Relaxed structures from a DFT study of Mo(acac)3 adsorbed on Mo(110) precovered with 24.0 B per nm²

They can include metastable forms and reference structures, such as a clean host or a free molecule. Learned potentials proposed many of the starting structures, and made any amorphous part.

A slab (B42C15H21Mo101O6, net moment 1.7 μB), relaxed in rev-vdW-DF2 with the first 50 atoms held:
185
Lattice="13.6343 0 0 -4.5448 12.8545 0 0 0 30" pbc="T T F"
Mo 0 0 6
Mo 2.727 0 6
Mo 5.454 0 6
Mo 8.181 0 6
Mo 10.907 0 6
Mo -0.909 2.571 6
Mo 1.818 2.571 6
Mo 4.545 2.571 6
Mo 7.272 2.571 6
Mo 9.998 2.571 6
Mo -1.818 5.142 6
Mo 0.909 5.142 6
Mo 3.636 5.142 6
Mo 6.363 5.142 6
Mo 9.089 5.142 6
Mo -2.727 7.713 6
Mo 0 7.713 6
Mo 2.727 7.713 6
Mo 5.454 7.713 6
Mo 8.181 7.713 6
Mo -3.636 10.284 6
Mo -0.909 10.284 6
Mo 1.818 10.284 6
Mo 4.545 10.284 6
Mo 7.272 10.284 6
Mo 0.909 1.286 8.226
Mo 3.636 1.286 8.226
Mo 6.363 1.286 8.226
Mo 9.089 1.286 8.226
Mo 11.816 1.286 8.226
Mo 0 3.856 8.226
Mo 2.727 3.856 8.226
Mo 5.454 3.856 8.226
Mo 8.181 3.856 8.226
Mo 10.907 3.856 8.226
Mo -0.909 6.427 8.226
Mo 1.818 6.427 8.226
Mo 4.545 6.427 8.226
Mo 7.272 6.427 8.226
Mo 9.999 6.427 8.226
Mo -1.818 8.998 8.226
Mo 0.909 8.998 8.226
Mo 3.636 8.998 8.226
Mo 6.363 8.998 8.226
Mo 9.089 8.998 8.226
Mo -2.727 11.569 8.226
Mo 0 11.569 8.226
Mo 2.727 11.569 8.226
Mo 5.454 11.569 8.226
Mo 8.181 11.569 8.226
Mo 8.234 0.023 10.284
Mo 9.043 5.106 10.331
Mo 2.768 0.096 10.369
Mo 7.208 2.547 10.408
Mo 12.699 2.541 10.41
Mo 10.027 2.559 10.377
Mo 6.366 5.144 10.448
Mo 11.801 5.13 10.373
Mo -2.7 7.79 10.386
Mo 1.771 10.201 10.416
Mo 0.017 0.004 10.532
Mo 1.81 2.599 10.5
Mo 4.541 2.579 10.502
Mo 0.876 5.139 10.48
Mo 3.645 5.134 10.488
Mo -0.036 7.681 10.514
Mo 2.714 7.681 10.51
Mo 5.469 7.73 10.521
Mo 8.142 7.761 10.463
Mo 4.62 10.206 10.488
Mo -3.619 10.328 10.512
Mo -0.875 10.31 10.496
Mo 6.393 12.79 10.482
Mo 0.883 12.852 10.493
Mo 7.311 10.281 10.593
Mo 2.918 11.594 12.216
Mo 9.98 6.46 12.307
Mo 9.097 1.286 12.489
Mo 8.175 3.668 12.539
Mo -2.364 11.931 12.518
Mo 11.799 1.283 12.637
Mo -0.235 3.803 12.576
Mo 5.428 3.834 12.746
Mo 10.702 3.96 12.657
Mo 1.826 6.332 12.741
Mo 7.351 6.252 12.69
Mo 4.619 6.47 12.701
Mo 6.524 1.112 12.793
Mo 0.942 1.387 12.783
Mo 2.634 3.903 12.782
Mo -1.062 6.326 12.811
Mo 0.777 8.77 12.82
Mo 3.454 8.985 12.835
Mo -1.957 9.202 12.796
Mo 3.794 1.377 12.871
Mo 9.062 8.914 12.913
Mo 8.421 11.556 12.947
Mo 6.4 8.913 12.958
Mo 0.276 11.385 13.003
Mo 5.541 11.479 12.999
B 2.022 10.415 13.881
B 9 5.215 14.04
B -3.375 10.656 14.048
B 3.794 12.673 14.039
B 10.928 7.451 14.126
B 10.275 2.196 14.155
B 6.913 2.849 14.225
B 3.597 10.935 14.346
B 2.142 12.098 14.341
B 10.033 0.53 14.386
B -0.452 2.127 14.446
B 11.738 2.989 14.37
B 7.321 4.482 14.405
B 4.244 4.926 14.444
B 10.649 5.739 14.407
B 7.806 7.822 14.41
B -1.014 7.912 14.43
B 4.875 9.82 14.415
B -1.613 10.84 14.397
B -3.649 12.389 14.38
B 6.964 12.576 14.357
B 5.21 0.305 14.489
B 13.059 0.409 14.48
B 2.276 0.629 14.522
B 5.387 2.117 14.529
B 2.394 2.367 14.49
B 4.004 3.152 14.524
B 0.922 3.251 14.472
B -1.607 4.691 14.451
B 0.166 5.029 14.485
B 5.955 5.459 14.478
B 0.355 6.788 14.547
B 9.265 6.938 14.461
B 6.239 7.191 14.495
B 4.814 8.132 14.513
B -0.538 9.58 14.504
B -0.933 12.52 14.506
B 3.35 7.138 14.552
B 1.826 7.677 14.571
B 4.783 6.482 15.125
B -0.572 3.621 15.426
B 0.398 8.358 15.379
H 10.211 3.255 16.436
H 2.765 8.932 16.824
H 1.836 10.458 16.812
C 0.608 8.677 17.005
H 1.123 1.619 17.064
C -0.794 3.439 17.123
H -0.773 10.367 17.061
H 12.499 2.394 17.159
C 10.344 3.907 17.317
H 9.654 4.758 17.28
C 1.905 9.458 17.263
H 2.461 2.766 17.38
C 11.75 4.373 17.448
O 0.766 7.376 17.561
C -0.569 9.412 17.551
C 1.472 2.424 17.722
C 0.524 3.576 17.77
O -1.684 5.565 17.828
H 10.109 3.287 18.202
H 2.056 9.569 18.349
O 0.891 4.624 18.367
H -2.657 10.784 18.387
C -1.407 9.038 18.548
H 1.595 2.034 18.747
H 10.117 9.28 18.816
Mo -0.114 6.386 18.875
C -2.591 9.856 18.969
O -1.276 7.892 19.246
H -2.529 10.102 20.041
O 1.294 6.895 20.213
O -0.929 5.358 20.464
C 1.442 6.653 21.477
H 3.56 6.911 21.564
C -0.593 5.268 21.705
H 2.63 8.361 21.956
C 2.663 7.269 22.09
H 12.043 3.432 22.161
C 0.551 5.884 22.233
H 11.117 4.888 22.547
C -1.508 4.451 22.569
H 2.749 7.036 23.157
H 0.764 5.751 23.292
H -1.159 4.397 23.607

A slab (B42C15H21Mo101O6, net moment 2.9 μB), relaxed in rev-vdW-DF2 with the first 50 atoms held:
185
Lattice="13.6343 0 0 -4.5448 12.8545 0 0 0 30" pbc="T T F"
Mo 0 0 6
Mo 2.727 0 6
Mo 5.454 0 6
Mo 8.181 0 6
Mo 10.907 0 6
Mo -0.909 2.571 6
Mo 1.818 2.571 6
Mo 4.545 2.571 6
Mo 7.272 2.571 6
Mo 9.998 2.571 6
Mo -1.818 5.142 6
Mo 0.909 5.142 6
Mo 3.636 5.142 6
Mo 6.363 5.142 6
Mo 9.089 5.142 6
Mo -2.727 7.713 6
Mo 0 7.713 6
Mo 2.727 7.713 6
Mo 5.454 7.713 6
Mo 8.181 7.713 6
Mo -3.636 10.284 6
Mo -0.909 10.284 6
Mo 1.818 10.284 6
Mo 4.545 10.284 6
Mo 7.272 10.284 6
Mo 0.909 1.286 8.226
Mo 3.636 1.286 8.226
Mo 6.363 1.286 8.226
Mo 9.089 1.286 8.226
Mo 11.816 1.286 8.226
Mo 0 3.856 8.226
Mo 2.727 3.856 8.226
Mo 5.454 3.856 8.226
Mo 8.181 3.856 8.226
Mo 10.907 3.856 8.226
Mo -0.909 6.427 8.226
Mo 1.818 6.427 8.226
Mo 4.545 6.427 8.226
Mo 7.272 6.427 8.226
Mo 9.999 6.427 8.226
Mo -1.818 8.998 8.226
Mo 0.909 8.998 8.226
Mo 3.636 8.998 8.226
Mo 6.363 8.998 8.226
Mo 9.089 8.998 8.226
Mo -2.727 11.569 8.226
Mo 0 11.569 8.226
Mo 2.727 11.569 8.226
Mo 5.454 11.569 8.226
Mo 8.181 11.569 8.226
Mo 8.236 0.025 10.289
Mo 9.043 5.101 10.328
Mo 2.768 0.097 10.366
Mo 7.207 2.547 10.408
Mo 12.698 2.535 10.403
Mo 10.026 2.558 10.38
Mo 6.363 5.149 10.447
Mo 11.797 5.124 10.367
Mo -2.7 7.792 10.389
Mo 1.769 10.202 10.422
Mo 0.023 -0.001 10.531
Mo 1.808 2.601 10.499
Mo 4.541 2.581 10.498
Mo 0.878 5.141 10.478
Mo 3.643 5.139 10.489
Mo -0.035 7.674 10.506
Mo 2.716 7.686 10.511
Mo 5.468 7.732 10.525
Mo 8.142 7.764 10.464
Mo 4.622 10.21 10.488
Mo -3.617 10.326 10.514
Mo -0.873 10.309 10.5
Mo 6.393 12.794 10.485
Mo 0.883 12.852 10.492
Mo 7.311 10.283 10.592
Mo 2.916 11.591 12.218
Mo 9.969 6.437 12.293
Mo 9.103 1.302 12.505
Mo 8.175 3.683 12.532
Mo -0.256 3.788 12.547
Mo -2.351 11.932 12.519
Mo 11.8 1.283 12.633
Mo 5.425 3.837 12.741
Mo 10.7 3.944 12.686
Mo 7.353 6.257 12.691
Mo 4.612 6.475 12.703
Mo 6.526 1.112 12.787
Mo 0.938 1.384 12.789
Mo 2.63 3.906 12.783
Mo -1.072 6.321 12.765
Mo 1.851 6.334 12.777
Mo 0.749 8.75 12.813
Mo 3.438 8.985 12.85
Mo -1.951 9.231 12.822
Mo 3.794 1.382 12.858
Mo 9.072 8.911 12.913
Mo 8.426 11.561 12.943
Mo 6.401 8.919 12.954
Mo 0.278 11.379 13.032
Mo 5.544 11.483 13.002
B 2.012 10.402 13.895
B 9.003 5.213 14.047
B 3.793 12.669 14.034
B 10.928 7.455 14.088
B -3.371 10.668 14.054
B 10.294 2.195 14.188
B 6.91 2.854 14.204
B 3.595 10.927 14.345
B 2.141 12.095 14.341
B 10.043 0.526 14.386
B 0.926 3.252 14.408
B 7.313 4.484 14.402
B 4.245 4.921 14.433
B 0.202 5.039 14.375
B 10.656 5.746 14.402
B 9.264 6.937 14.432
B 7.806 7.827 14.402
B -1.009 7.911 14.381
B 4.89 9.833 14.409
B -1.604 10.852 14.416
B -3.641 12.394 14.37
B 6.975 12.579 14.358
B 5.213 0.319 14.484
B 13.066 0.417 14.475
B 2.281 0.641 14.53
B -0.45 2.139 14.457
B 5.386 2.119 14.518
B 2.403 2.37 14.489
B 11.741 3.008 14.455
B 4.003 3.154 14.522
B -1.591 4.709 14.466
B 5.951 5.465 14.477
B 0.357 6.822 14.476
B 3.353 7.181 14.545
B 6.24 7.197 14.499
B 4.819 8.146 14.51
B -0.931 12.533 14.509
B 1.833 7.737 14.699
B -0.528 9.596 14.654
B 4.778 6.49 15.117
B 0.402 8.362 15.24
B -0.494 3.675 15.414
H 8.183 1.162 16.307
H 1.91 4.978 16.295
O -0.374 3.65 16.911
H 6.932 2.173 17.094
H -3.968 12.167 17.073
C 7.938 1.754 17.204
C 0.93 3.371 17.348
C 1.876 4.509 17.289
H 9.782 7.226 17.267
C 8.977 2.803 17.422
H 7.593 4.431 17.367
O 10.195 2.374 17.477
H 8.07 6.746 17.469
H 2.889 4.191 17.567
C 8.63 4.16 17.558
C 1.225 2.129 17.814
C 9.526 5.191 17.855
C 9.084 6.622 17.867
H 2.28 1.886 17.955
H 1.522 5.281 17.995
C 0.258 1.117 18.134
H 7.964 1.054 18.056
C -3.907 12.53 18.117
O 10.776 5.003 18.164
Mo 11.743 3.244 18.433
H -2.865 12.386 18.434
O 12.699 1.426 18.476
H 9.041 11.939 18.735
H 9.125 7.008 18.899
O -0.551 4.227 19.631
O 10.622 2.897 20.083
H 0.471 6.349 20.843
C -0.685 4.555 20.872
C 10.797 3.358 21.278
H 1.383 4.902 21.292
C 0.417 5.414 21.421
C 11.875 4.158 21.683
H 8.75 3.318 21.886
H 9.668 1.868 22.313
C 9.726 2.966 22.254
H 0.272 5.652 22.48
H 11.886 4.489 22.72
H 9.906 3.374 23.255

A slab (B42C15H21Mo101O6, net moment 1.2 μB), relaxed in rev-vdW-DF2 with the first 50 atoms held:
185
Lattice="13.6343 0 0 -4.5448 12.8545 0 0 0 30" pbc="T T F"
Mo 0 0 6
Mo 2.727 0 6
Mo 5.454 0 6
Mo 8.181 0 6
Mo 10.907 0 6
Mo -0.909 2.571 6
Mo 1.818 2.571 6
Mo 4.545 2.571 6
Mo 7.272 2.571 6
Mo 9.998 2.571 6
Mo -1.818 5.142 6
Mo 0.909 5.142 6
Mo 3.636 5.142 6
Mo 6.363 5.142 6
Mo 9.089 5.142 6
Mo -2.727 7.713 6
Mo 0 7.713 6
Mo 2.727 7.713 6
Mo 5.454 7.713 6
Mo 8.181 7.713 6
Mo -3.636 10.284 6
Mo -0.909 10.284 6
Mo 1.818 10.284 6
Mo 4.545 10.284 6
Mo 7.272 10.284 6
Mo 0.909 1.286 8.226
Mo 3.636 1.286 8.226
Mo 6.363 1.286 8.226
Mo 9.089 1.286 8.226
Mo 11.816 1.286 8.226
Mo 0 3.856 8.226
Mo 2.727 3.856 8.226
Mo 5.454 3.856 8.226
Mo 8.181 3.856 8.226
Mo 10.907 3.856 8.226
Mo -0.909 6.427 8.226
Mo 1.818 6.427 8.226
Mo 4.545 6.427 8.226
Mo 7.272 6.427 8.226
Mo 9.999 6.427 8.226
Mo -1.818 8.998 8.226
Mo 0.909 8.998 8.226
Mo 3.636 8.998 8.226
Mo 6.363 8.998 8.226
Mo 9.089 8.998 8.226
Mo -2.727 11.569 8.226
Mo 0 11.569 8.226
Mo 2.727 11.569 8.226
Mo 5.454 11.569 8.226
Mo 8.181 11.569 8.226
Mo 8.235 0.023 10.289
Mo 9.042 5.101 10.328
Mo 2.769 0.099 10.364
Mo 7.206 2.547 10.409
Mo 12.698 2.538 10.403
Mo 10.023 2.557 10.378
Mo 6.362 5.146 10.448
Mo 11.799 5.125 10.367
Mo -2.7 7.791 10.389
Mo 1.77 10.203 10.423
Mo 0.021 0.002 10.531
Mo 1.81 2.601 10.502
Mo 4.541 2.58 10.503
Mo 0.88 5.141 10.48
Mo 3.643 5.137 10.492
Mo -0.034 7.674 10.506
Mo 2.717 7.686 10.512
Mo 5.468 7.731 10.524
Mo 8.141 7.763 10.462
Mo 4.621 10.209 10.489
Mo -3.617 10.327 10.511
Mo -0.874 10.308 10.499
Mo 6.391 12.793 10.482
Mo 0.882 12.851 10.493
Mo 7.309 10.284 10.59
Mo 2.916 11.591 12.221
Mo 9.967 6.44 12.294
Mo 9.098 1.296 12.503
Mo 8.173 3.676 12.536
Mo -0.241 3.787 12.547
Mo -2.352 11.935 12.512
Mo 11.796 1.285 12.63
Mo 5.427 3.836 12.75
Mo 10.699 3.944 12.67
Mo 7.351 6.253 12.689
Mo 4.612 6.473 12.703
Mo 6.523 1.113 12.789
Mo 0.937 1.388 12.79
Mo 2.628 3.907 12.798
Mo -1.069 6.317 12.766
Mo 1.851 6.334 12.78
Mo 0.752 8.748 12.815
Mo 3.443 8.984 12.847
Mo -1.95 9.224 12.815
Mo 3.787 1.387 12.868
Mo 9.07 8.91 12.901
Mo 8.423 11.566 12.937
Mo 6.402 8.917 12.953
Mo 0.28 11.376 13.032
Mo 5.542 11.483 13.004
B 2.014 10.399 13.896
B 9.002 5.211 14.047
B -3.373 10.669 14.03
B 3.79 12.67 14.044
B 10.931 7.452 14.092
B 10.283 2.196 14.186
B 6.915 2.85 14.223
B 3.595 10.926 14.349
B 2.14 12.093 14.344
B 10.033 0.53 14.397
B 11.74 3.003 14.413
B 7.318 4.483 14.409
B -1.586 4.702 14.43
B 4.244 4.926 14.442
B 0.207 5.028 14.391
B 10.658 5.741 14.393
B 9.269 6.935 14.445
B 7.81 7.821 14.396
B -1.008 7.907 14.381
B 4.891 9.831 14.412
B -1.601 10.849 14.399
B -3.645 12.397 14.363
B 6.968 12.586 14.354
B 5.21 0.316 14.479
B 13.061 0.421 14.466
B 2.275 0.641 14.54
B -0.452 2.141 14.46
B 5.389 2.118 14.529
B 2.398 2.373 14.511
B 4.006 3.155 14.528
B 0.927 3.262 14.451
B 5.954 5.463 14.481
B 0.357 6.815 14.482
B 3.354 7.174 14.547
B 6.241 7.195 14.496
B 4.82 8.143 14.514
B -0.937 12.53 14.494
B 1.833 7.729 14.703
B -0.527 9.594 14.651
B 4.783 6.49 15.12
B 0.403 8.362 15.239
B -0.536 3.665 15.431
H 7.86 10.458 16.131
H 9.107 9.294 16.683
H 10.9 4.22 16.967
C 8.488 10.149 16.982
C -0.62 3.643 17.066
H 4.265 0.064 17.216
H 1.068 4.993 17.314
H -0.527 5.797 17.311
H -2.452 10.303 17.279
C 11.576 3.502 17.439
O 0.165 2.522 17.492
C 9.307 11.303 17.451
C -2.943 11.222 17.596
C 0.024 4.909 17.654
H -0.295 11.204 17.711
O 8.62 12.384 17.708
H 7.801 9.847 17.79
H 9.223 1.404 17.908
H 8.984 3.17 17.882
C -0.646 12.208 17.979
C -2.137 12.29 18.024
C 11.015 2.527 18.196
C 9.537 2.355 18.367
O 1.914 0.549 18.454
Mo -0.008 1.159 18.74
O 11.747 1.581 18.821
H -0.002 4.872 18.753
H -0.22 12.519 18.944
H 9.269 2.315 19.434
O 0.591 2.476 20.142
O 8.955 12.784 20.361
C 0.738 2.427 21.43
C 0.061 0.072 21.627
H 2.162 4.006 21.612
H 0.482 4.51 21.826
C 1.2 3.708 22.055
H 9.524 10.877 22.098
C 0.487 1.283 22.19
H 7.852 11.394 22.352
C 8.901 11.708 22.463
H 1.311 3.618 23.141
H 0.637 1.333 23.267
H 9.116 11.885 23.523

A slab (B42C15H21Mo101O6, net moment 2.7 μB), relaxed in rev-vdW-DF2 with the first 50 atoms held:
185
Lattice="13.6343 0 0 -4.5448 12.8545 0 0 0 30" pbc="T T F"
Mo 0 0 6
Mo 2.727 0 6
Mo 5.454 0 6
Mo 8.181 0 6
Mo 10.907 0 6
Mo -0.909 2.571 6
Mo 1.818 2.571 6
Mo 4.545 2.571 6
Mo 7.272 2.571 6
Mo 9.998 2.571 6
Mo -1.818 5.142 6
Mo 0.909 5.142 6
Mo 3.636 5.142 6
Mo 6.363 5.142 6
Mo 9.089 5.142 6
Mo -2.727 7.713 6
Mo 0 7.713 6
Mo 2.727 7.713 6
Mo 5.454 7.713 6
Mo 8.181 7.713 6
Mo -3.636 10.284 6
Mo -0.909 10.284 6
Mo 1.818 10.284 6
Mo 4.545 10.284 6
Mo 7.272 10.284 6
Mo 0.909 1.286 8.226
Mo 3.636 1.286 8.226
Mo 6.363 1.286 8.226
Mo 9.089 1.286 8.226
Mo 11.816 1.286 8.226
Mo 0 3.856 8.226
Mo 2.727 3.856 8.226
Mo 5.454 3.856 8.226
Mo 8.181 3.856 8.226
Mo 10.907 3.856 8.226
Mo -0.909 6.427 8.226
Mo 1.818 6.427 8.226
Mo 4.545 6.427 8.226
Mo 7.272 6.427 8.226
Mo 9.999 6.427 8.226
Mo -1.818 8.998 8.226
Mo 0.909 8.998 8.226
Mo 3.636 8.998 8.226
Mo 6.363 8.998 8.226
Mo 9.089 8.998 8.226
Mo -2.727 11.569 8.226
Mo 0 11.569 8.226
Mo 2.727 11.569 8.226
Mo 5.454 11.569 8.226
Mo 8.181 11.569 8.226
Mo 8.234 0.022 10.285
Mo 9.044 5.106 10.331
Mo 2.768 0.097 10.368
Mo 7.207 2.546 10.407
Mo 12.7 2.542 10.413
Mo 10.027 2.558 10.378
Mo 6.365 5.143 10.447
Mo 11.803 5.131 10.376
Mo -2.699 7.789 10.384
Mo 1.77 10.202 10.415
Mo 0.017 0.004 10.53
Mo 1.81 2.6 10.502
Mo 4.539 2.579 10.502
Mo 0.875 5.141 10.486
Mo 3.642 5.134 10.489
Mo -0.035 7.683 10.522
Mo 2.71 7.682 10.51
Mo 5.47 7.729 10.517
Mo 8.142 7.759 10.462
Mo 4.619 10.207 10.484
Mo -3.619 10.328 10.509
Mo -0.875 10.308 10.495
Mo 6.393 12.791 10.481
Mo 0.883 12.852 10.492
Mo 7.312 10.28 10.59
Mo 2.916 11.595 12.22
Mo 9.985 6.464 12.305
Mo 9.096 1.288 12.491
Mo 8.174 3.667 12.536
Mo -2.366 11.929 12.515
Mo 11.799 1.283 12.638
Mo -0.229 3.804 12.579
Mo 5.43 3.83 12.745
Mo 10.702 3.96 12.657
Mo 7.353 6.251 12.686
Mo 4.617 6.467 12.696
Mo 6.523 1.111 12.79
Mo 0.943 1.385 12.785
Mo 2.63 3.907 12.791
Mo -1.06 6.324 12.834
Mo 1.824 6.339 12.751
Mo 0.785 8.776 12.838
Mo 3.468 8.992 12.81
Mo -1.955 9.193 12.787
Mo 3.793 1.374 12.874
Mo 6.401 8.913 12.948
Mo 9.063 8.914 12.911
Mo 8.42 11.557 12.941
Mo 0.278 11.383 13
Mo 5.544 11.485 12.989
B 2.031 10.416 13.881
B 8.999 5.213 14.033
B -3.377 10.655 14.044
B 3.796 12.675 14.041
B 10.926 7.448 14.137
B 10.273 2.194 14.161
B 6.914 2.847 14.225
B 3.603 10.937 14.35
B 10.032 0.528 14.389
B -0.453 2.121 14.445
B 11.735 2.98 14.368
B 7.321 4.48 14.403
B -1.607 4.679 14.444
B 4.244 4.921 14.439
B 10.65 5.731 14.39
B 7.805 7.821 14.405
B 4.879 9.821 14.403
B -1.619 10.84 14.39
B 2.144 12.097 14.351
B -3.651 12.386 14.379
B 6.963 12.573 14.354
B 5.211 0.303 14.495
B 13.057 0.404 14.476
B 2.276 0.624 14.525
B 5.389 2.113 14.531
B 2.395 2.362 14.501
B 4.004 3.146 14.526
B 0.92 3.247 14.476
B 0.16 5.022 14.511
B 5.954 5.457 14.471
B 9.263 6.934 14.457
B 3.349 7.144 14.54
B 6.239 7.19 14.49
B -1.03 7.909 14.452
B 4.815 8.132 14.489
B -0.553 9.578 14.488
B -0.932 12.518 14.5
B 0.353 6.775 14.592
B 1.821 7.676 14.583
B 4.781 6.481 15.114
B -0.579 3.599 15.432
B 0.403 8.388 15.368
H 10.11 3.558 16.463
H 3.456 9.401 16.551
H -1.902 10.037 16.721
H 1.055 10.014 16.739
H 1.833 2.171 16.842
C 0.742 8.976 16.934
H 12.254 2.444 17.123
C -0.871 3.419 17.11
H 9.79 5.188 17.179
C 10.358 4.256 17.28
C 11.819 4.528 17.35
C 1.901 8.164 17.389
C 3.249 8.783 17.439
H 0.576 1.197 17.601
O -1.413 5.707 17.578
H 4.026 8.021 17.564
C -1.422 10.084 17.72
H -0.93 11.069 17.748
C 1.2 2.088 17.754
O 1.745 6.983 17.8
C -0.434 8.982 17.838
C 0.391 3.326 17.873
H 10.069 3.756 18.223
H 3.262 9.464 18.311
H -2.185 10.003 18.503
H 1.864 1.977 18.62
O 0.84 4.268 18.593
O -0.635 8.084 18.713
Mo 0.145 6.184 18.843
O -1.22 5.513 20.207
O 1.367 6.573 20.425
C -1.117 5.418 21.493
C 1.183 6.348 21.685
H 11.104 3.84 21.79
H 10.428 5.467 21.942
C 11.308 4.85 22.178
C 0.013 5.798 22.229
H 3.241 6.197 22.242
H 2.543 7.807 22.455
C 2.336 6.732 22.567
H 11.433 4.798 23.265
H -0.022 5.663 23.308
H 2.142 6.51 23.622

A slab (B42C15H21Mo101O6, net moment 1 μB), relaxed in rev-vdW-DF2 with the first 50 atoms held:
185
Lattice="13.6343 0 0 -4.5448 12.8545 0 0 0 30" pbc="T T F"
Mo 0 0 6
Mo 2.727 0 6
Mo 5.454 0 6
Mo 8.181 0 6
Mo 10.907 0 6
Mo -0.909 2.571 6
Mo 1.818 2.571 6
Mo 4.545 2.571 6
Mo 7.272 2.571 6
Mo 9.998 2.571 6
Mo -1.818 5.142 6
Mo 0.909 5.142 6
Mo 3.636 5.142 6
Mo 6.363 5.142 6
Mo 9.089 5.142 6
Mo -2.727 7.713 6
Mo 0 7.713 6
Mo 2.727 7.713 6
Mo 5.454 7.713 6
Mo 8.181 7.713 6
Mo -3.636 10.284 6
Mo -0.909 10.284 6
Mo 1.818 10.284 6
Mo 4.545 10.284 6
Mo 7.272 10.284 6
Mo 0.909 1.286 8.226
Mo 3.636 1.286 8.226
Mo 6.363 1.286 8.226
Mo 9.089 1.286 8.226
Mo 11.816 1.286 8.226
Mo 0 3.856 8.226
Mo 2.727 3.856 8.226
Mo 5.454 3.856 8.226
Mo 8.181 3.856 8.226
Mo 10.907 3.856 8.226
Mo -0.909 6.427 8.226
Mo 1.818 6.427 8.226
Mo 4.545 6.427 8.226
Mo 7.272 6.427 8.226
Mo 9.999 6.427 8.226
Mo -1.818 8.998 8.226
Mo 0.909 8.998 8.226
Mo 3.636 8.998 8.226
Mo 6.363 8.998 8.226
Mo 9.089 8.998 8.226
Mo -2.727 11.569 8.226
Mo 0 11.569 8.226
Mo 2.727 11.569 8.226
Mo 5.454 11.569 8.226
Mo 8.181 11.569 8.226
Mo 8.248 0.032 10.29
Mo 9.046 5.107 10.328
Mo 2.766 0.097 10.363
Mo 7.215 2.545 10.411
Mo 12.684 2.524 10.419
Mo 10.032 2.553 10.393
Mo 11.797 5.119 10.365
Mo 6.364 5.151 10.443
Mo -2.701 7.794 10.383
Mo 1.767 10.197 10.412
Mo 0.009 0.012 10.534
Mo 1.809 2.603 10.498
Mo 4.542 2.582 10.497
Mo 0.876 5.132 10.48
Mo 3.646 5.137 10.488
Mo -0.035 7.668 10.497
Mo 2.716 7.681 10.505
Mo 5.468 7.735 10.522
Mo 8.139 7.767 10.462
Mo 4.617 10.207 10.475
Mo -3.614 10.329 10.508
Mo -0.875 10.308 10.494
Mo 6.396 12.8 10.525
Mo 0.877 12.852 10.482
Mo 7.305 10.289 10.589
Mo 2.901 11.595 12.197
Mo 9.97 6.458 12.292
Mo 8.177 3.701 12.524
Mo -2.348 11.931 12.511
Mo 9.067 1.317 12.566
Mo -0.277 3.737 12.557
Mo 6.493 1.117 12.744
Mo 5.436 3.837 12.744
Mo 10.705 3.957 12.669
Mo -1.065 6.32 12.745
Mo 7.359 6.269 12.691
Mo 4.617 6.476 12.695
Mo 11.742 1.208 12.847
Mo 0.941 1.38 12.78
Mo 2.632 3.906 12.784
Mo 1.855 6.33 12.769
Mo 0.746 8.741 12.8
Mo -1.953 9.22 12.814
Mo 3.792 1.385 12.861
Mo 9.065 8.923 12.907
Mo 3.431 8.986 12.851
Mo 8.458 11.567 12.898
Mo 6.403 8.934 12.954
Mo 0.263 11.371 13.011
Mo 5.541 11.522 12.959
B 1.992 10.391 13.877
B 9.005 5.221 14.048
B -3.354 10.662 14.044
B 3.741 12.666 14.008
B 10.237 2.286 14.146
B 10.937 7.454 14.089
B 6.927 2.844 14.213
B 0.22 5.041 14.344
B 3.576 10.917 14.295
B 2.108 12.081 14.313
B 13.131 0.425 14.44
B 11.746 3.02 14.443
B 0.945 3.257 14.418
B 7.323 4.483 14.405
B -1.572 4.718 14.423
B 4.252 4.924 14.43
B 10.665 5.749 14.388
B 9.268 6.941 14.443
B 7.81 7.837 14.405
B -1.003 7.908 14.372
B 4.884 9.842 14.375
B -1.603 10.846 14.41
B -3.62 12.384 14.39
B 5.214 0.315 14.472
B 2.29 0.647 14.527
B 5.401 2.115 14.519
B -0.433 2.152 14.484
B 2.412 2.373 14.493
B 4.018 3.156 14.511
B 5.958 5.468 14.475
B 0.365 6.824 14.457
B 3.359 7.183 14.54
B 6.243 7.203 14.494
B 4.823 8.15 14.499
B 7.038 12.385 14.529
B -0.929 12.53 14.496
B 9.816 0.631 14.614
B -0.519 9.595 14.638
B 1.84 7.74 14.686
B 4.783 6.494 15.111
B 0.408 8.361 15.227
B -0.471 3.731 15.425
H 6.133 11.078 16.042
C 6.588 12.087 16.107
C 10.005 0.284 16.226
H 8.51 10.285 16.18
H 3.868 11.701 16.593
O 10.478 1.441 16.917
H 7.987 0.534 16.991
H 1.411 5.218 17
C 4.249 12.64 17.012
H 1.797 3.479 17.096
C -0.331 3.909 17.052
H -1.014 5.984 17.123
C 8.51 10.793 17.153
C 7.62 11.996 17.15
C 1.109 4.26 17.45
H 9.533 11.075 17.438
C -1.281 4.981 17.468
O -0.62 2.617 17.592
H 9.273 5.758 17.913
H 8.126 10.087 17.911
H 10.625 6.919 18.015
C 11.194 4.851 18.149
H 4.544 12.464 18.057
O 7.765 12.833 18.082
Mo 11.486 1.905 18.387
C 10.235 5.971 18.408
H 1.182 4.342 18.545
O 10.773 3.659 18.648
H 10.038 6.076 19.486
O 10.005 1.14 19.641
O 12.557 1.797 20.12
H 3.831 12.158 20.663
C 9.996 0.685 20.836
H 7.91 0.909 21.232
C 8.685 0.133 21.317
C 12.344 1.263 21.279
C 11.133 0.693 21.665
H 0.728 0.781 21.763
C -0.119 1.321 22.213
H 0.198 2.367 22.335
H 4.194 12.633 22.352
H 11.051 0.278 22.668
H 13.284 0.891 23.194
